Computed values

With r²SCAN, we obtain for O interstitial migration in TaB2 (No. 191) (at the highest saddle for diffusion within the (001) plane, O next to 2 B) (remark: the real crystal is probably full of vacancies, unlike this ideal one) a shortest O-B distance of 1.43 Å, a distance of O from the nearest ideal B site of 1.07 Å and a length of O's hop of 1.00 Å. With r²SCAN, we obtain for O trapped at a vacancy of Hf in HfB2 (P6/mmm) (O next to 1 B) a shortest O-B distance of 1.44 Å and a distance of O from the nearest ideal Hf site (a vacated one) of 1.37 Å.